Calculated properties

crystal, symmetry, system, functional, remark, result
Ti4WV3C4, R3m, -, PBEsol, -, lowest optical-branch frequency at the BZ center (negative for an imaginary mode) 143.8 cm-1
BaRhSiO6, P312, -, MN15-L, -, electronic density of states near the Fermi level (within about 0.2 eV) 0.240 states/eV per atom; spin polarization ratio near the Fermi energy 50.98 %; maximum local spin moment 1.448 Bohr magnetons
ordered Hg0.25Zn0.75S, Cm, at 1.5 GPa, r2SCAN, -, lowest optical-branch frequency at the BZ center (negative for an imaginary mode) 28.23 cm-1
ZrHf3Al2C2 (zirconium hafnium aluminum carbide), P3m1, -, r2SCAN+rVV10, -, volume 17 Å³/atom
Ca3MgO (calcium magnesium oxide), Pm-3m, on the lattice of Ba3MgO, r2SCAN, -, mean nearest-neighbour (NN) spacing 3.029 angstrom; average of the 2 shortest interatomic distances from the Ca site 2.797 angstrom
In4NAs3, P3m1, -, r2SCAN, -, volume 25 Å³/atom
SrMg2As2O8, R-3, -, r2SCAN, without LO-TO splitting, maximum zone-center phonon frequency (no LO-TO splitting) 915 cm-1
PbCdSn2Se4, Pmmm, -, PBEsol, -, G_Hill 26.36 GPa; E_VRH 68.73 GPa; VRH Poisson's ratio 0.304; longitudinal acoustic velocity (polycrystalline average) 3.648 km/s; isotropic aggregate VS 1.937 km/s; θD from elastic constants 218.1 K